Crystal & Symmetry & System & Theory & Remark & Mean electron mass [electron masses] \\
\hline
MgZn7S6Se2 & P3m1 & +3% biaxial strain in the (0001) plane & PBEsol+D3(BJ) & - & 0.15 \\
SnCdO2 & P4mm & at 3 GPa & PBE+D3(BJ) & doubtful: the gap is so narrow that the bands may be inverted & 0.35 \\